Hf2PbAs3 (space group P-4m2) by vdW-DF3-opt1 => DOS within ~0.4 eV of E_F 0.401 states/eV per atom
GaAl3AsSb3 (space group R3m), +3% uniaxial strain along [1-100] by PBEsol (remark: without LO-TO splitting) => ω_max(Γ) 346 1/cm
Ni2Co3Pd (space group P-6m2), (11-20)-plane biaxial strain: -1.5% by EAM (force field) => V/N 11.7 A^3/atom
KIBr (space group C2/m) by r2SCAN => V/N 44.5 A^3/atom
Sr2CrTaO6 (space group I4/m) by WC (remark: not the ground state) => largest local magnetic moment (spin contribution) 2.558 μ_B
Hf2TiSe4Te2 (space group P3m1) by r²SCAN+D3(BJ)-ATM+SOC => V/N 26.2 A^3/atom
ZnFe7N2 (space group I4/mmm) by PBEsol => incompressibility 190 GPa
In5P3Sb2 (space group R3m) by revTPSS (remark: doubtful: it includes the strain energy of another functional's geometry) => ΔE_f -0.05 eV/atom
Ta2NbSi3C6 (space group P3m1) by PBEsol+DMFT => maximum long-time d-shell magnetic moment in the paramagnetic phase 0.107 μ_B, largest unscreened (instantaneous) d-shell local moment 1.608 μ_B, quasiparticle mass renormalisation 1.027
bismuthinite (Bi2S3) by sX-LDA => theoretical band-gap energy 1.68 eV [measured: band gap 1.3 eV (orthorhombic)]
K3RbBr4 (space group Cmmm), same cell size and shape as K3RbCl4 by r2SCAN => static dielectric constant κ 4.1
ZnTiO3 (space group Cmc21), uniaxial [010] strain of +3% by SevenNet-0+D3(BJ) (machine-learned potential) => strain energy per atom 3.387 meV/atom, uniaxial stress (tension positive) 3.172 GPa
NiZnGaAl (space group F-43m) by optB88-vdW => V/N 14.0 A^3/atom
CuHf3N4 (space group Pm-3m) by HSE12s => incompressibility 270 GPa
HfZr2Ti6CN2 (space group Cm) by SCAN+rVV10 => ΔE_f -0.96 eV/atom
Ba2MgTe2F2 (space group P-4m2) by PBEsol => conduction-band effective mass 0.36 m_e